Crystal & Symmetry & System & Method & Remark & Result \\
\hline
NbCs$_{2}$SeCl$_{5}$ & I4mm, tetragonal & - & PET-OMAD-S+D3(BJ) (machine-learned potential) & - & polycrystalline shear modulus in the Voigt-Reuss-Hill approximation 9.29 GPa; E$_{VRH}$ 23.81 GPa; elastic stiffness c11 32.75 GPa; elastic stiffness c12 8.39 GPa; elastic stiffness c13 14.36 GPa; elastic stiffness c33 24.37 GPa \\
PtIr$_{5}$Mo$_{2}$ & Amm2, orthorhombic & tungsten atom occupying a molybdenum lattice site (site 2 of 2), sublattice concentration 1/8 & hybrid DFT (HSE06) & - & mean density of states in a window of roughly ±0.4 eV centred on E$_{F}$ 0.545 states/eV per atom \\
ordered RuGe$_{0.125}$Si$_{0.875}$ & P4/mmm, tetragonal & neutral missing silicon atom (site 5 of 5), 32-atom host supercell, chemical potentials taken from the elemental phases & MS-B86bl & doubtful: it includes the strain energy of another functional's geometry & energy of formation 1.67 eV \\
Cu$_{2}$IrMg$_{3}$ & P$\bar{3}$m1, trigonal & iron atom occupying a copper lattice site (site 3 of 3), sublattice concentration 1/12 & DFT-PBEsol & - & spin polarization near E$_{F}$ -16.30 %; total spin moment per cell 3.107 Bohr magnetons; maximum spin magnetic moment on a single atom 2.801 Bohr magnetons \\
Cr$_{4}$W$_{3}$V & P4/mmm, tetragonal & - & DFT (r2SCAN) & - & average volume per atom 13.3 Å³/atom \\
PtPd4MgGe & P4/mmm & - & PET-OMat-S (machine-learned potential) & - & average volume per atom 16.2 Å³/atom \\
GaZn$_{2}$Ru$_{4}$Ge & P4/mmm, tetragonal & neutral ruthenium-on-germanium antisite, 32-atom host supercell, chemical potentials taken from the elemental phases & vdW-DF-C09 & doubtful: it includes the strain energy of another functional's geometry & energy of formation 1.75 eV \\
TcBr$_{3}$ & Pmmn, orthorhombic & neutral missing bromine atom (site 3 of 4), 32-atom supercell & rVV10 & - & mean density of states in a window of roughly ±0.4 eV centred on E$_{F}$ 0.960 states/eV per atom \\
Pt$_{3}$Al$_{3}$Nb$_{2}$ & Pmmn, orthorhombic & - & hybrid DFT (HSE06) & - & calculated VBM–CBM gap 0.00 eV \\
V$_{10}$Si$_{6}$C & P$\bar{3}$1m, trigonal & - & r2SCAN+SOC & - & mean density of states in a window of roughly ±0.4 eV centred on E$_{F}$ 0.657 states/eV per atom \\
PdTi$_{5}$Sb$_{2}$ & I4/mcm, tetragonal & - & SevenNet-l3i5 (machine-learned potential) & - & elastic stiffness c44 18.04 GPa; ν (Hill average) 0.378 \\
Ga$_{3}$Co$_{7}$ & C2/m, monoclinic & (010) slab, thickness t = 8.1 Å & DFT-PBEsol & - & mean density of states in a window of roughly ±0.2 eV centred on E$_{F}$ 1.117 states/eV per atom; spin polarization near E$_{F}$ -59.95 %; maximum spin magnetic moment on a single atom 1.859 Bohr magnetons \\
CoNi3Ag2Sb8 & Cm & - & DFT-PBEsol & - & formation energy per atom -0.09 eV atom⁻¹ \\
Ga$_{2}$Zn$_{2}$Eu & P4/nmm, tetragonal & - & DFT-PBEsol & doubtful: the k-mesh, or the interpolation on it, may be too coarse & length of lattice vector a 4.173 angstrom; unit cell dimension c 10.66 angstrom \\
Pt$_{2}$TiS$_{2}$Se$_{4}$ & P$\bar{3}$m1, trigonal & neutral missing selenium atom (site 2 of 2), 36-atom host supercell, chemical potentials taken from the elemental phases & r2SCAN+D3(BJ) & - & energy of formation 2.00 eV \\
SnZnLa & P6$_{3}$/mmc, hexagonal & hafnium atom occupying a lanthanum lattice site (site 1 of 2), sublattice concentration 1/12 & hybrid DFT (HSE06) & - & mean density of states in a window of roughly ±0.4 eV centred on E$_{F}$ 0.243 states/eV per atom \\
In4Se3S & Pmm2 & neutral S-on-Se antisite (site 3 of 3), 32-atom cell & HSEsol & - & calculated width of the largest electronic gap close to E$_{F}$ 1.168 eV; calculated E$_{LUMO}$ − E$_{HOMO}$ 1.168 eV \\
In$_{2}$Pd$_{4}$La & I4/mmm, tetragonal & - & M06-SX & - & calculated VBM–CBM gap 0.00 eV \\
BiSn$_{2}$Sr$_{2}$ & Cmmm, orthorhombic & (110) slab, thickness t = 13.1 Å & DFT-PBEsol & - & workfunction 3.09 eV \\
spinel Ga$_{2}$ZnO$_{4}$ & - & selenium atom occupying a zinc lattice site, doped with 25% selenium & DFT (r2SCAN) & - & calculated width of the largest electronic gap close to E$_{F}$ 1.186 eV; calculated E$_{LUMO}$ − E$_{HOMO}$ 1.186 eV \\
Au$_{2}$Nb & P6/mmm, hexagonal & titanium atom occupying a gold lattice site, sublattice concentration 1/18 & hybrid DFT (HSE06) & doubtful & ΔE$_{sub}$ 0.53 eV \\
Pt3B2 & R-3c & - & DFT (r2SCAN) & - & length of lattice vector a 5.910 angstrom; unit cell dimension c 12.18 angstrom; density 16.41 g/cm³; mean nearest-neighbour distance 2.160 angstrom; minimum distance between any two atoms 2.160 angstrom \\
Nb2AlC MAX phase & P63/mmc & Cd substituting for Al, 25% Cd & DFT (r2SCAN) & - & mean density of states in a window of roughly ±0.4 eV centred on E$_{F}$ 0.398 states/eV per atom \\
Pb$_{3}$SnNb$_{2}$ & Fdd2, orthorhombic & - & DFT (r2SCAN) & - & density 10.74 g/cm³; mean nearest-neighbour distance 2.944 angstrom; length of lattice vector a 5.769 angstrom; unit-cell edge length b 10.03 angstrom; unit cell dimension c 19.80 angstrom; average distance from Sn to its 15 nearest neighbors 3.446 angstrom \\
K6Fe2O5 & Cm & - & DFT-PBEsol & - & maximum spin magnetic moment on a single atom 2.978 Bohr magnetons \\
PtMo$_{2}$Se$_{6}$ & C2/m, monoclinic & - & vdW-DF2 & doubtful: it includes the strain energy of another functional's geometry & formation energy per atom -0.26 eV atom⁻¹ \\
CrMo$_{7}$N$_{8}$ & P3m1, trigonal & indium atom occupying a molybdenum lattice site (site 3 of 3), sublattice concentration 1/14 & DFT (r2SCAN) & - & mean density of states in a window of roughly ±0.4 eV centred on E$_{F}$ 0.372 states/eV per atom; spin polarization near E$_{F}$ -11.07 %; total spin moment per cell 3.743 Bohr magnetons; maximum spin magnetic moment on a single atom 2.109 Bohr magnetons \\
RuCoGa2 & Fm-3m & (110) surface, 4.1 Å film & DFT-PBEsol & - & E$_{surf}$ 1.95 J/m2 \\
Ga$_{2}$Fe$_{3}$ & R$\bar{3}$m, rhombohedral & - & DFT (r2SCAN) & - & length of lattice vector a 5.002 angstrom; unit cell dimension c 18.95 angstrom; density 7.449 g/cm³; mean nearest-neighbour distance 2.491 angstrom; minimum distance between any two atoms 2.477 angstrom \\
BaCoO3 & Cmcm & (010) surface, 9.6 Å film & hybrid DFT (HSE06) & - & calculated VBM–CBM gap 2.26 eV \\
ordered W$_{0.5}$Mo$_{0.5}$S$_{1.5}$Se$_{0.5}$ & P$\bar{6}$m2, hexagonal & vanadium atom occupying a tungsten lattice site (site 2 of 2), sublattice concentration 1/6 & HSE06+D3(BJ) & - & calculated width of the largest electronic gap close to E$_{F}$ 0.317 eV; calculated E$_{LUMO}$ − E$_{HOMO}$ 0.000 eV \\
Zn$_{2}$Ir$_{2}$LaB & P4/mmm, tetragonal & - & DFT (r2SCAN) & - & length of lattice vector a 4.146 angstrom; unit cell dimension c 5.736 angstrom \\